Simulation summary

r²SCAN gives ordered In₀.₂₅Al₀.₇₅As (P4̄3m) (remark: signs depend on the cell's orientation) a piezoelectric stress coefficient (e14) of -0.06 C/m².